Calculated properties

Compound & Space group & System & Theory & Remark & Surface energy σ [J/m^2] \\
\hline
(100) SrPd$_{4}$In$_{6}$ surface & I$\bar{4}$2m & film thickness 10.5 Å & WC & doubtful: it includes the strain energy of another functional's geometry & 1.26 \\
(110) InSn$_{3}$Se$_{4}$ surface & P4/mmm & film thickness 11.8 Å & HSE03 & doubtful: it includes the strain energy of another functional's geometry & 0.11 \\
(010) Ca$_{2}$AuGa surface & Amm2 & film thickness 8.2 Å & PBEsol+D3 & doubtful: it includes the strain energy of another functional's geometry & 0.99 \\
PdBiTe & P213 & (001) surface, 6.6 Å film & vdW-DF3-opt1 & doubtful: it includes the strain energy of another functional's geometry & 0.63 \\
RuPt2Au & R-3m & (11-20) surface, 6.9 Å film & PET-OMAD-S (machine-learned potential) & - & 2.11 \\
(11$\bar{2}$0) 1T-PdSe$_{2}$ surface & - & film thickness 9.4 Å & HISS & doubtful: it includes the strain energy of another functional's geometry & 0.46 \\
(110) MgAg$_{2}$Zn surface & Fm$\bar{3}$m & film thickness 9.0 Å & PBEsol & - & 1.01 \\
(100) La$_{2}$Ir$_{2}$Ni surface & Immm & film thickness 6.4 Å & PBEsol & - & 1.45 \\
(100) Ru$_{2}$NiCuAl$_{4}$ surface & I4mm & film thickness 4.0 Å & r²SCAN+rVV10 & doubtful: it includes the strain energy of another functional's geometry & 2.35 \\
(111) MgGa$_{3}$ surface & Pm$\bar{3}$m & film thickness 7.2 Å & PBEsol & - & 0.65 \\
(101) Nb$_{5}$S$_{4}$ surface & I4/m & film thickness 6.2 Å & HSE06 & doubtful: it includes the strain energy of another functional's geometry & 1.50 \\
(10$\bar{1}$1) SrBi$_{2}$O$_{6}$ surface & P6$_{3}$/mcm & film thickness 8.8 Å & PBEsol & - & 1.03 \\
(100) Ru$_{3}$CoAl$_{4}$ surface & I4/mmm & film thickness 6.2 Å & HSE06 & doubtful: it includes the strain energy of another functional's geometry & 2.08 \\
(010) MgZn$_{3}$S$_{4}$ surface & Cm & film thickness 7.7 Å & SG4 & doubtful: it includes the strain energy of another functional's geometry & 0.43 \\
(100) Rb$_{2}$NiCl$_{5}$ surface & I4mm & film thickness 7.0 Å & r2SCAN & - & 0.15 \\
(010) TiTaW$_{2}$ surface & Imm2 & film thickness 6.8 Å & PBEsol & - & 2.95 \\
rhombohedral MgLaSc₂Pd₄ intermetallic & R3̄m & (112̄0) face, film thickness 9.1 Å & r²SCAN+D3(BJ)-ATM & doubtful: it includes the strain energy of another functional's geometry & 1.39 \\
(110) CdSiSb$_{2}$ surface & I$\bar{4}$2d & film thickness 4.5 Å & PET-OMat-S+D3(BJ) (machine-learned potential) & - & 0.53 \\
(11$\bar{2}$0) HfTiNbN$_{3}$ surface & P3m1 & film thickness 9.3 Å & r²SCAN+SOC & doubtful: it includes the strain energy of another functional's geometry & 2.54 \\
Ti2Ir3Sn2 & R3m & (11-20) surface, 11.0 Å film & HSE06 & doubtful: it includes the strain energy of another functional's geometry & 1.37 \\
(11$\bar{2}$0) In$_{4}$P$_{3}$As surface & P3m1 & film thickness 4.2 Å & PET-MAD-S 1.6 (machine-learned potential) & - & 0.52 \\
(101) V$_{8}$Ru surface & I4/mmm & film thickness 8.4 Å & PET-OMat-S (machine-learned potential) & - & 2.75 \\
TiTa2NbC4 & I-4m2 & (100) surface, 4.4 Å film & HSE06 & doubtful: it includes the strain energy of another functional's geometry & 1.92 \\
(100) BaPd$_{2}$Ag$_{4}$ surface & I4/mmm & film thickness 3.5 Å & SG4 & doubtful: it includes the strain energy of another functional's geometry & 1.18 \\